DFT results

Task: estimate the PBEsol+DMFT result for triclinic Ba2LaRuO6 (P-1) (remark: not the ground state).
Answer: maximum long-time d-shell magnetic moment in the paramagnetic phase 2.407 μB and largest unscreened (instantaneous) d-shell local moment 2.717 μB

Task: estimate the r2SCAN result for oxygen on the nitrogen site (ON) in trigonal La9In3N2 (P-3m1) (substitution level 1/4).
Answer: density of states within about 0.4 eV of the Fermi energy 0.823 states/eV per atom